First-principles data

bare Cu(100) surface, O atom (bonded to 2 O) of intact adsorbed O3, coverage = 0.99/nm2 / RPBE ΔSCF on r2SCAN+rVV10 geometries (remark: not checked against measurements; at best metastable, as a reacted form is lower) / core-level O 1s binding-energy shift (relative to O bonded to 2 O in gaseous O3, after adding the adsorbate-free surface's work function) -10.41 eV
amorphous indium-gallium oxide (1:2 In:Ga), O atom (of a hydroxyl; neighbours Ga at 1.92 Å (which has 4 O), In at 2.13 Å (6 O); H at 0.976 Å; 0.98 Å from the defect) at interstitial H (charge +1; as a hydroxyl; nearest metals Ga at 2.5 Å, In at 2.6 Å, Ga at 2.7 Å, Ga at 2.8 Å and In at 3.2 Å) / HSE06 ΔSCF on r2SCAN geometries (remark: a learned potential made the glass; without the cell's charged background, about 0.2 eV higher per unit of positive charge) / O 1s XPS binding energy shift vs. the mean over O atoms in the defect-free film 1.66 eV
InGaZnO4 (amorphous, low density, 4.75 g/cm³), hydroxyl's O at interstitial H (charge +1) / HSE06 ΔSCF on r2SCAN geometries (remark: a learned potential made the glass; without the cell's charged background, about 0.2 eV higher per unit of positive charge; some sites aren't minima in HSE06; some sites include a lasting rearrangement of the glass) / average O 1s chemical shift from the mean oxygen binding energy in the defect-free film (33 sites) 1.74 eV / minimum ΔEB(O 1s) over 33 sites, referenced to the mean for O in the defect-free film 0.92 eV / O 1s core-level binding energy shift relative to the O average in the defect-free film (maximum over 33 sites) 2.34 eV
amorphous InGaZnO4 capped with amorphous SiO2 (model no. 2), O atom (bonded to 2 Ga at 1.84 to 1.86 Å and 1 Zn at 2.06 Å; 2.6 Å from the defect's centre; 3.3 Å into the amorphous InGaZnO4 from the interface) at an O vacancy with 2 N in place of 2 O beside it (charge +5; spin moment 1 μB; 4.0 Å into the amorphous InGaZnO4 from the interface) in a stack / PBEsol ΔSCF on HSE06 geometries (remark: atoms' shifts narrowly missed their lab check; one small model of the interface; the mean of any spin-split line; includes a wider rearrangement of the stack; an unsure alignment; atoms move off their sites; the defect has rebonded away from its first site) / O 1s BE shift (reference: mean peak position inside the amorphous InGaZnO4, defect absent) 1.20 eV
monoclinic ZrO2 in P21/c, defect pair of Sr replacing Zr and Ga replacing Zr, charge -3, atom: O with 1 Ga at 1.87 Å, 1 Zr at 2.02 Å and 1 Sr at 2.36 Å, 1.9 Å from the defect / HSE06 ΔSCF on r2SCAN geometries (remark: such values missed their lab check) / O 1s binding energy shift with respect to the corresponding site in the pristine bulk -1.21 eV / ΔEB(O 1s) relative to the perfect-crystal O site average -1.46 eV
amorphous gallium-zinc oxide (1:1 Ga:Zn), O atom (neighbours Zn at 1.93 Å (which has 4 O), Ga at 1.95 Å (4 O), Zn at 2.07 Å (4 O), Zn at 2.16 Å (4 O)), defect-free, melt-quenched sample 8 / r2SCAN ΔSCF (remark: not checked against measurements; a learned potential made the glass) / O 1s XPS binding energy shift vs. the mean over O atoms in the defect-free film 0.14 eV
a-InGaZnO (In:Ga:Zn = 1:1:4), O atom (neighbours Ga at 1.94 Å (which has 4 O), Ga at 1.94 Å (4 O), Zn at 2.06 Å (4 O), In at 2.25 Å (5 O); 3.15 Å from the defect) at an O vacancy holding two H (charge 0; as two H on metals; the missing O was bonded to 2 In and 2 Zn; nearest metals In at 2.0 Å, Zn at 2.1 Å, Zn at 2.2 Å, In at 2.9 Å and Ga at 3.1 Å) / LAK ΔSCF on r2SCAN geometries (remark: not checked against measurements; a learned potential made the glass) / O 1s XPS binding energy shift vs. the mean over O atoms in the defect-free film 0.62 eV
amorphous SiO2 with an amorphous Al2O3 overlayer, O atom (bonded to 2 Si at 1.60 to 1.61 Å with an angle of 150°; 2.4 Å from the defect's centre; 6.4 Å into the amorphous SiO2 from the other interface) at an O vacancy (charge 0; 5.9 Å into the amorphous SiO2 from the interface) in a stack / PBEsol ΔSCF on HSE06 geometries (remark: atoms' shifts narrowly missed their lab check; one small model of the interface; includes this model's interface dipole) / O 1s BE shift (reference: mean peak position inside the amorphous Al2O3, defect absent) 0.44 eV / initial-state contribution to the O 1s core-level shift relative to the mean line position inside defect-free amorphous Al2O3 0.04 eV / final-state contribution to the O 1s core-level shift relative to the mean line inside defect-free amorphous Al2O3 0.40 eV